DFT results

Ru on an interstitial site at the Frank sessile partial dislocation of interstitial type in Si (silicon) [Fd-3m] (Burgers vector 1/3⟨111⟩, line along ⟨110⟩, fault plane (111), core structure: 5/7 ring, with every atom fourfold, one defect per 15.4 Å of line) was studied in r²SCAN (remark: this method missed its lab check), where its dislocation binding energy of the defect with charge 0, positive if attractive equals 1.19 eV.
Within dielectric-dependent r2SCAN hybrid on r2SCAN geometries, As-site O at the As-core Frank partial dislocation of vacancy character in GaAs (gallium arsenide) [F-43m] ((111) stacking fault bounded by a 1/3⟨111⟩ partial running along ⟨110⟩, minimum-energy core found, linear defect density 1 per 16.0 Å) (remark: the same calculation in r2SCAN missed its lab check in Si; the clean core has a lower form, which was corrected for; includes the potential of a charged line, which depends on the cell) is found to have a dislocation binding energy of the defect with charge +1, positive if attractive of 1.86 eV.
Mg_Si at a 90° Si-core Shockley partial on the (0001) basal plane of SiC (silicon carbide) [P6_3mc] (4H polytype, Burgers vector 1/3⟨1-100⟩, line along ⟨11-20⟩, glide plane (0001), core structure: glide set, with the double-period reconstruction, one defect per 12.3 Å of line) was studied in r²SCAN (remark: this method missed its lab check in Si), where its defect–dislocation interaction energy at E_F = E_g/2 above the VBM, attraction counted as positive, charge 0 at the core and -2 in bulk equals 1.52 eV, its dislocation binding energy of the defect with charge +1, positive if attractive equals 3.39 eV, its dislocation binding energy of the defect with charge 0, positive if attractive equals 2.81 eV, its dislocation binding energy of the defect with charge -1, positive if attractive equals 1.58 eV and its dislocation binding energy of the defect with charge -2, positive if attractive equals 1.23 eV.
H interstitial at the perfect screw dislocation in InP (indium phosphide) [F-43m] (Burgers vector 1/2⟨110⟩, line along ⟨110⟩, core structure: glide set, reconstructed with a double period, one defect per 16.7 Å of line) was studied in HSE06 on r2SCAN geometries (remark: the same calculation in r2SCAN missed its lab check in Si), where its defect–dislocation binding energy at E_F = E_V + 0.55 eV, positive for attraction equals 1.03 eV and its defect–dislocation binding energy at E_F = E_V + 1.25 eV, positive for attraction equals 1.46 eV.